First-principles data

Formula & Space group & Case & Theory & VBM depth below vacuum [eV] \\
\hline
In$_2$GaAs$_2$Sb(11$\bar{2}$0) surface & P3m1 & t$_{film}$ = 6.5 Å & DFT-PBEsol & 4.89 \\
SnSb$_2$Te$_4$ & R$\bar{3}$m & two-dimensional structure, 1-layer slab & DFT-r2SCAN & 4.92 \\